First-principles data

| Compound | Symmetry | Case | Method | Remark | Result |
|---|---|---|---|---|---|
| MoTmO₄ | C2/c | - | HSE06 hybrid DFT | - | fraction of the positive expansion contribution compensated by NTE modes (mode Grüneisen parameter γi < 0) at 300 K, calculated with HSE06 0.00 %; mean linear thermal expansivity at T = 300 K from fully quasi-harmonic HSE06 phonons 8.4 10⁻⁶/K; thermoelastic relaxation strength at 300 K (HSE06) 10.61 parts per thousand |
| MgAl6O10 | Cm | wavelength: 193, thickness: 2000, diameter: 80, bias: 5, gap: HSE06, bands: semilocal, hole mobility: 3.9 | a photodiode's simulation (drift-diffusion from r²SCAN and HSE06, with an input set by hand) | with an input set by hand | photodiode cut-off frequency 0.88 GHz; QE (λ = 193 nm) 80 %; bandwidth-efficiency product (BEP) 0.71 GHz; saturation current density J_sat 278.3 A/cm² |
| TlZnAsO4 | P21 | - | r2SCAN meta-GGA | without LO-TO splitting | highest phonon wavenumber at q = 0 (without LO–TO splitting) 867 cm⁻¹ |
| CuLuO₂ | R3̄m | - | Boltzmann equation in r²SCAN | - | ratio of coherence conductivity κc to total lattice thermal conductivity κL at 300 K (BTE with the r2SCAN functional) 0.47 %; lattice thermal conductivity anisotropy κ_max/κ_min at 300 K (r2SCAN) 1.18; smallest principal value of the lattice thermal conductivity tensor at 300 K calculated with the r²SCAN functional 18.57 W m-1 K-1; mean relative phonon linewidth at 300 K (r2SCAN) 1.5 %; average lattice thermal conductivity at 300 K from the Boltzmann transport equation with r2SCAN 19.66 W m-1 K-1 |
| BiY₂O₂ | I4/mmm | - | DFT (PBEsol) | - | magnetic moment per atom 0.00 Bohr magnetons per atom |
| Ga₃In₂As₃S₃ | Pmm2 | gap: own, wavelength: 589, thickness: 500 | r²SCAN+rVV10 | - | theoretical optical absorption edge minus bandgap 0.31 eV; theoretical Kane energy at the minimum direct band gap 2.49 eV; n(589 nm) 3.30; 589 nm birefringence 0.118 |
| Ti₃SiN₂ | P6₃/mmc | - | r2SCAN meta-GGA | - | lowest Γ-point optical vibrational wavenumber 93 cm⁻¹; frequency of the highest optical mode at q = 0 neglecting LO–TO splitting 593 cm⁻¹ |
| Sn₂P₂Se₆ | Pc | - | r²SCAN+rVV10 | - | formation enthalpy -0.30 eV/atom |
| Mn₃Ni₂O₈ (100) | C2/m | - | r²SCAN+U+rVV10 | - | VBM depth below vacuum 5.91 eV |
| Lu₂PbTe₄ (001) | P2/m | - | r²SCAN+rVV10 | - | VBM depth below vacuum 4.38 eV |
| orthorhombic ZnGeN2 | Pna21 | - | r²SCAN with independent particles and HSE06's gap, where absorption reaches 1 per μm | - | threshold energy hν for an absorption coefficient of 1 per micron 3.34 eV |
| Sr2ScF7 | P21/c | (102) surface | r2SCAN meta-GGA | - | VBM depth below vacuum 8.54 eV |